At the r2SCAN+rVV10 level, the etch step *GaF + HF(g) → *GaF-F + H (on 1 As) (HF splitting its H-F bond; once the site has reacted with 1 HF) on clean (110) facet of In0.5Ga0.5As (simulation cell of 1.46 nm²) (remark: the alloy is an ordered stand-in) shows a Ga-F distance at the transition state (a bond that the reaction forms) of 1.96 Å, a scissile F–H bond length in the transition structure of 1.24 Å and a lower limit for the imaginary reaction-coordinate frequency of the activated complex of 492 cm-1.